Calculated properties

Si_i near the SiO2/Si3N4 interface (6.6 Å into the amorphous Si3N4 from interface 2, bonded to 4 N at charge +4, bonded to 1 H + 2 N + 1 Si at charge -2) was studied in HSE06 (remark: one site in one model; a metastable level; the glass itself may hold the carrier; includes a wider rearrangement of the stack; the defect moves or rebonds away from this site; not converged with the cell's size; its depth differs with its charge; this method missed its lab check; includes rebonding), where its E − E_V of amorphous Si3N4 for the vertical -1 → 0 transition equals 1.28 eV, its structural relaxation energy after vertical charging, q = -1 to q = 0 equals 2.29 eV and its mass-weighted displacement ΔQ between charge states 0 and -1 equals 22.4 amu^½ Å.